First-principles data

Compound & Space group & Case & Method & Result \\
\hline
Gd4Ge5Ir9 & R-3m & - & PBE+U & net magnetic moment μ 1.58 Bohr magnetons per atom \\
NiO3P & C2/m & - & rev-vdW-DF2 & ΔEf -1.42 eV atom⁻¹ \\
Ge3Sn & R3m & - & GFN1-xTB (tight binding) & volume per atom 26.2 A^3/atom \\
AlInSb2 & P-4m2 & +0.5% [100] uniaxial strain & GGA-PBE & volume per atom 32.9 A^3/atom \\
N8PbSi5 & R-3m & +1.5% (0001) biaxial strain & HSE06@PBE & theoretical Eg^dir 2.240 eV \\
wurtzite MgO & P6_3mc & - & TPSS & hole effective mass (harmonic mean over directions) 1.030 m₀ \\
NbSiC2 & P3m1 & - & r²SCAN & DOS near EF (about ±0.2 eV) 0.191 states/eV per atom \\
Pb2Sn4S3Se3 & P2/m & -1.6% biaxial strain in the (001) plane & MACE-MPA-0 (machine-learned potential) & strain-induced change in total energy 2.350 meV atom⁻¹; mean in-plane stress (negative in compression) -0.862 GPa \\